crystal  system  theory  remark  E_c,int from the path's maximum slope, forward direction [MV/cm]  intrinsic coercive field for backward switching, from the steepest slope of the energy path [MV/cm]
wurtzite AlN with Li on 16.7% of the cation sites and P on 16.7% of the cation sites  stress-free, one quasi-random Al32Li8P8N48 cell, uniform polarization reversal through the layered hexagonal structure  r2SCAN  the same calculation in r2SCAN+rVV10 missed its lab check; real films switch at far lower fields  24.2  28.7
O-deficient orthorhombic Pca2_1 HfO₂ with uncompensated vacancies on 3.12% of the O sites  (111) film, biaxial strain of 0%, Hf₃₂O₆₂ cell, uniform switching in which the structure passes through the tetragonal phase  LDA  the same calculation in r2SCAN+rVV10 missed its lab check; real films switch at far lower fields  19.4  19.4
ZrO₂ (polar orthorhombic Pca2₁) doped with Lu on 6.25% of the cation sublattice and charge-balanced by vacancies on 1.56% of O sites  (111)-oriented film at -2% epitaxial strain, biaxial, one Zr₃₀Lu₂O₆₃ special quasirandom structure, uniform switching in which polar layers become spacers and vice versa  LDA  the same calculation in r2SCAN+rVV10 missed its lab check; real films switch at far lower fields  11.4  8.9
polar o-ZrO₂ co-doped on the cation sublattice with Sr (6.25%) and W (6.25%)  zero stress, single Zr₂₈Sr₂W₂O₆₄ SQS cell, homogeneous polarization switching with polar and spacer layers interchanged  PBEsol  the same calculation in r2SCAN+rVV10 missed its lab check; real films switch at far lower fields  5.2  8.0
Ti-doped polar orthorhombic Hf₀.₂₅Zr₀.₇₅O₂ (Pca2₁) with Ti on 6.25% of cation sites  0 GPa, one Zr₂₃Hf₇Ti₂O₆₄ quasirandom supercell, spatially uniform +P to −P switching, cross-plane oxygen motion through Pbcm  r2SCAN+rVV10  this method missed its lab check; real films switch at far lower fields  13.5  13.5
Hf₀.₂₅Zr₀.₇₅O₂ (polar orthorhombic Pca2₁) doped with Gd on 6.25% of the cation sublattice and charge-balanced by vacancies on 1.56% of O sites  zero external stress, single Zr₂₃Hf₇Gd₂O₆₃ SQS cell, concerted ferroelectric switching via tetragonal geometry  r2SCAN+rVV10  this method missed its lab check; real films switch at far lower fields  8.9  6.2
wurtzite ZnS doped with 16.7% Ca on the cation sites  fully relaxed, one Zn₄₀Ca₈S₄₈ SQS, uniform switching through the layered hexagonal (P6_3/mmc) structure  PBEsol  the same calculation in r2SCAN+rVV10 missed its lab check; real films switch at far lower fields  26.7  27.3
HfO₂ (polar orthorhombic Pca2₁) doped with Nd on 6.25% of the cation sublattice and charge-balanced by vacancies on 1.56% of O sites  (111) thin film, in-plane biaxial strain +2%, one Hf₃₀Nd₂O₆₃ quasirandom supercell, homogeneous ferroelectric switching along the Pbcm path in which O²⁻ penetrates the cation planes  PBEsol  the same calculation in r2SCAN+rVV10 missed its lab check; real films switch at far lower fields  19.4  18.5
polar orthorhombic (space group No. 29) HfO₂ co-substituted with Y (6.25% of cation sites) and Gd (6.25% of cation sites) plus compensating O-site vacancies (3.12% of O sites)  0 GPa, one Hf₂₈Y₂Gd₂O₆₂ quasirandom supercell, spatially uniform +P to −P switching, cross-plane oxygen motion through Pbcm  PBEsol  the same calculation in r2SCAN+rVV10 missed its lab check; real films switch at far lower fields  23.3  29.4
polar o-Hf₀.₅Zr₀.₅O₂ co-doped on the cation sublattice with Al (3.12%) and P (3.12%)  0 GPa, one Hf₁₅Zr₁₅AlPO₆₄ quasirandom supercell, spatially uniform +P to −P switching, cross-plane oxygen motion through Pbcm  r2SCAN+rVV10  this method missed its lab check; real films switch at far lower fields  27.7  26.2
polar o-ZrO₂ co-doped on the cation sublattice with Ca (6.25%) and Nb (12.5%)  zero external stress, single Zr₂₆Nb₄Ca₂O₆₄ SQS cell, concerted ferroelectric switching via tetragonal geometry  PBEsol  the same calculation in r2SCAN+rVV10 missed its lab check; real films switch at far lower fields  9.4  8.7
polar orthorhombic (Pca21) HfO2 with Sc on 6.25% of the cation sites and compensating vacancies on 1.56% of the O sites  (001) film at -1% biaxial strain, one quasi-random Hf30Sc2O63 cell, uniform polarization reversal with oxygen crossing the cation planes, through Pbcm  r2SCAN+rVV10  this method missed its lab check; real films switch at far lower fields  19.8  20.2